Computed values

MACE-MPA-0 (machine-learned potential) predicts that GaVO₃ (P6₃/mmc, no. 194) (remark: without LO-TO splitting) has a highest phonon wavenumber at q = 0 (without LO–TO splitting) of 577 1/cm.
HSE06 predicts that FeCoPt4Ni4 (P4mm) has a computed band gap of 0.0 eV.